{"compound": "Ta₆RhAu", "space_group": "Pm3̄", "method": "r2SCAN", "states at Fermi level with spin-orbit coupling [per eV per atom]": 0.78}
{"compound": "C8H9NO4S", "space_group": "P-1", "method": "HSE06", "computed least direct gap [eV]": 3.91, "computed band gap with spin-orbit coupling [eV]": 3.77}
{"compound": "La₃Y₂Au₃", "space_group": "Immm", "method": "r2SCAN", "colour CIELAB (L*)": 81, "colour CIELAB (a*)": -5, "colour CIELAB (b*)": 1, "colour CIELAB (C*)": 5}
{"compound": "Li₂SrSnBr₆", "space_group": "C2/c", "method": "r2SCAN+rVV10", "nearest neighbours (Li–Br) [Å]": 2.50, "nearest neighbours (Sn–Br) [Å]": 2.80, "nearest neighbours (Sr–Br) [Å]": 3.00}